{"formula": "MoZrN", "sg": "P4/nmm, #129", "xc": "PET-OMat-S (machine-learned potential)", "formation energy [eV per atom]": -1.17}
{"formula": "Sn3GeSi9C", "sg": "Cm, #8", "xc": "PET-OMat-S (machine-learned potential)", "formation energy [eV per atom]": 0.22}
{"formula": "AgLaSrSe3", "sg": "P21/m, #11", "xc": "DFT (r2SCAN)", "formation energy [eV per atom]": -1.79}
{"formula": "MoTaN", "sg": "Cm, #8", "xc": "hybrid DFT (HSE06)", "remark": "doubtful: it includes the strain energy of another functional's geometry", "formation energy [eV per atom]": -0.50}
{"formula": "Ag2Ca4CN", "sg": "Amm2, #38", "xc": "r²SCAN+rVV10", "remark": "doubtful: it includes the strain energy of another functional's geometry", "formation energy [eV per atom]": -0.27}
{"formula": "Na2UO4", "sg": "Pbam", "experiment": "formation enthalpy -1897.7 kJ/mol (α, 298.15 K, solution calorimetry)", "xc": "r²SCAN+D3(BJ)", "formation energy [eV per atom]": -2.84}
{"formula": "SnPb3S4", "sg": "C2/m, #12", "xc": "DFT (r2SCAN)", "formation energy [eV per atom]": -0.62}
{"formula": "wurtzite-stannite HgAg2GeS4", "xc": "hybrid DFT (HSE06)", "formation energy [eV per atom]": -0.31}
{"formula": "La2CaO2", "sg": "I4/mmm, #139", "xc": "DFT (r2SCAN)", "formation energy [eV per atom]": -2.42}
{"formula": "AlAg2Y3", "sg": "P4/mmm, #123", "xc": "PET-OMAD-S (machine-learned potential)", "formation energy [eV per atom]": -0.37}
{"formula": "CuAuSr2", "sg": "P21/m, #11", "xc": "r²SCAN+SOC", "remark": "doubtful: it includes the strain energy of another functional's geometry", "formation energy [eV per atom]": -0.45}
{"formula": "Cu4LuYO8", "sg": "I-4, #82", "xc": "DFT (r2SCAN)", "formation energy [eV per atom]": -1.93}
{"formula": "Ni2La2O5", "sg": "C2/c, #15", "xc": "DFT (r2SCAN)", "formation energy [eV per atom]": -2.54}
{"formula": "SrZnO2 (strontium zincate)", "sg": "P3121, #152", "xc": "MS1", "remark": "doubtful: it includes the strain energy of another functional's geometry", "formation energy [eV per atom]": -2.14}
{"formula": "TlAuSb", "sg": "Pna21, #33", "xc": "hybrid DFT (HSE06)", "formation energy [eV per atom]": -0.10}
{"formula": "MoTiC2", "sg": "R-3m, #166", "xc": "hybrid DFT (HSE06)", "remark": "doubtful: it includes the strain energy of another functional's geometry", "formation energy [eV per atom]": -0.53}